PBE+D3(BJ) run on ordered Hf₀.₅Ti₀.₅Te₂ (No. 164), point defect Ta_Hf, 1 of 4 replaced finished: lattice constant a = 3.760 Å, lattice constant c = 12.93 Å, mean distance from the doped site to its 6 nearest neighbours = 2.812 Å, change in volume per atom = -1.605 %
DFT-PBEsol run on ordered Hf₀.₂₅Zr₀.₇₅O₂ (No. 25), point defect Y_Zr (site 1 of 2), 1 of 6 replaced finished: lattice constant a = 3.612 Å, lattice constant b = 7.244 Å, lattice constant c = 5.159 Å, mean distance from the doped site to its 4 nearest neighbours = 2.239 Å, change in volume per atom = 2.091 %